Computed values

Fe$_3$Tl$_2$S$_4$ [Ibam]
functional: r2SCAN
total magnetic moment per atom: 0.00 μB/atom

chalcopyrite zinc germanium arsenide [I$\bar{4}$2d]
functional: HSE06
total magnetic moment per atom: 0.00 μB/atom

CoYGe$_2$ [Cmcm]
functional: r2SCAN
total magnetic moment per atom: 0.00 μB/atom

Sc$_3$BiO$_4$Cl$_4$ [Cmm2]
functional: r2SCAN+rVV10
total magnetic moment per atom: 0.00 μB/atom

MnAgLiS$_2$ [I2$_1$2$_1$2$_1$]
functional: BEEF-vdW
total magnetic moment per atom: 0.00 μB/atom

BiSn$_2$Au$_2$ [P6$_3$/mmc]
functional: r2SCAN
total magnetic moment per atom: 0.00 μB/atom

Rb2NaCoF6 [Fm-3m]
functional: r2SCAN+rVV10
total magnetic moment per atom: 0.00 μB/atom

Mn$_3$GeO$_5$ [C222]
functional: r2SCAN+U
total magnetic moment per atom: 0.00 μB/atom

Bi$_6$HgRh$_2$ [R$\bar{3}$]
functional: r2SCAN+D4
total magnetic moment per atom: 0.00 μB/atom

Ra3AsAt2I [Pmmm]
functional: r2SCAN
total magnetic moment per atom: 0.00 μB/atom

ReFeO$_5$ [C2/c]
functional: r2SCAN+U
total magnetic moment per atom: 0.00 μB/atom

MnLiP [Fddd]
functional: r2SCAN+rVV10
total magnetic moment per atom: 0.00 μB/atom

double perovskite MoMnBa$_2$O$_6$ [Fm$\bar{3}$m]
functional: HSE06
total magnetic moment per atom: 0.00 μB/atom

IrSr$_3$N$_3$ [P6$_3$/m]
functional: PBE
total magnetic moment per atom: 0.00 μB/atom

Bi$_2$Pb$_3$Ca$_8$K$_2$ [I4/mmm]
functional: PBE
total magnetic moment per atom: 0.00 μB/atom

silver tetrafluoroaurate (AgAuF$_4$) [I4/mcm]
functional: r2SCAN
total magnetic moment per atom: 0.00 μB/atom